- La2Cu3ZnSn4 in P-4m2, +1.5% biaxial strain in the (001) plane: DFT (r2SCAN) strain component in the direction normal to (001) -1.452 %
- Rh2Sr2GeSi in P4mm, No. 99, biaxial ε∥ = -3%, (001) plane: DFT (r2SCAN) strain component in the direction normal to (001) 3.532 %